cubic BeO2 (space group Pa-3, #205) was studied in GGA-PBEsol, where its Hill shear modulus equals 169.4 GPa, its aggregate Young's modulus Y (VRH) equals 401.9 GPa, its elastic tensor component C11 equals 363.8 GPa, its elastic tensor component C12 equals 138.8 GPa and its elastic tensor component C44 equals 222.8 GPa. Within SevenNet-l3i5+D3(BJ) (machine-learned potential), rhombohedral Al7P5As2 (space group R3m, #160) is found to have an incompressibility of 90 GPa. Within MACE-MPA-0 (machine-learned potential), monoclinic Y2Cu3In (space group Cm, #8) is found to have an incompressibility of 70 GPa. Within SG4, Mg2Ni3Si (space group R-3m) is found to have a density of states within about 0.2 eV of the Fermi energy of 0.388 states/eV per atom.